DFT results

- AlPt4Sc2Si in Amm2: r²SCAN calculated E_gap 0.00 eV
- PNO in I212121, neutral N vacancy, 48-atom cell: r2SCAN+rVV10 net μ_spin per cell 1 μ_B, largest local magnetic moment (spin contribution) 0.121 μ_B
- LISe (10-10) in R-3m, 7.9 Å film: r²SCAN work function 5.43 eV
- TiRh5 in Cmmm, Zr substituting for Ti, 1 in 6: HSE density of states N(E) averaged over approximately EF ± 0.4 eV 0.694 states/eV per atom
- elemental phosphorus, sheet: HISS EA 3.80 eV
- Ti2Ir in I4/mmm, (100) surface, 7.6 Å film: r²SCAN work function 3.82 eV
- Cs2Te3 in Immm: DFT-LDA electron effective mass m* 0.22 m₀
- BiTeS in C2/m, (110) surface, 16.4 Å film: optPBE-vdW work function 4.70 eV
- LaBiRu2O6 in Imm2, neutral Ru vacancy, 30-atom cell: GGA-PBEsol density of states N(E) averaged over approximately EF ± 0.4 eV 0.537 states/eV per atom, electron spin polarization in an energy window around EF 2.77 %, net μ_spin per cell 0.157 μ_B, largest local magnetic moment (spin contribution) 0.546 μ_B
- L12 Ru3Nb, Al on the Ru site (Al_{Ru}), 1 in 24: optB88-vdW density of states N(E) averaged over approximately EF ± 0.4 eV 1.053 states/eV per atom
- NiAs-type baria in P6_3/mmc, Lu on the Ba site (Lu_{Ba}), 6.25% Lu: GGA-PBEsol (remark: doubtful) net μ_spin per cell 0.405 μ_B, largest local magnetic moment (spin contribution) 0.009 μ_B
- ZnPd2Y3 in P4/mmm, Co on the Pd site (Co_{Pd}), 1 in 8: HSE density of states N(E) averaged over approximately EF ± 0.4 eV 0.553 states/eV per atom
- In5NP4 (11-20) in R3m, 8.1 Å film: HSE calculated direct gap Eg,dir 1.540 eV
- AlIn2As3 (010) in Imm2, 6.3 Å film: GGA-PBEsol IP 5.00 eV
- Zn3MgS2Te2 in Pm, P on the S site (P_{S}) (next to 1 Mg and 3 Zn), 1 in 8: HSE (remark: doubtful: the k-mesh, or the interpolation on it, may be too coarse) calculated max. energy gap near EF 1.527 eV
- ordered K2.5Li0.5Sb in R-3m: BLYP calculated max. energy gap near EF 0.683 eV, calculated HOMO-LUMO gap 0.683 eV
- AlAg6Mg5 in C2/m, neutral vacancy on the Mg sublattice (V_{Mg}) (site 1 of 3), 24-atom cell: HSE density of states N(E) averaged over approximately EF ± 0.4 eV 0.235 states/eV per atom
- Mg6Si2N in Fm-3m, (111) surface, 9.8 Å film: BEEF-vdW EA 3.84 eV
- Sr2Ca2Bi2S in I4/mmm: GGA-PBEsol hole eff. mass (directional harmonic avg.) 0.185 m₀, modulus of rigidity (Hill average) 25.19 GPa, E_VRH 61.86 GPa, stiffness matrix element C11 91.40 GPa, stiffness matrix element C12 9.58 GPa
- RuNbTa in Fmm2: r2SCAN+D3(BJ)-ATM+SOC V/N 16.4 Å3/atom
- Au5MgAs in P4/mmm, Zn on the Au site (Zn_{Au}) (10-fold site), 1 in 20: HISS density of states N(E) averaged over approximately EF ± 0.4 eV 0.301 states/eV per atom
- TaAs2 in I4/mmm, (101) surface, 9.5 Å film: MS1 (remark: doubtful) density of states N(E) averaged over approximately EF ± 0.2 eV 0.427 states/eV per atom
- Y3PO3 in P-1, neutral O self-interstitial (O_{i}), 28-atom cell, from the pure elements: SCAN (remark: doubtful: it includes the strain energy of another functional's geometry) defect formation energy -3.25 eV
- Ga2CuPdCa (100) in I-4m2, 4.2 Å film: r2SCAN+SOC density of states N(E) averaged over approximately EF ± 0.2 eV 0.536 states/eV per atom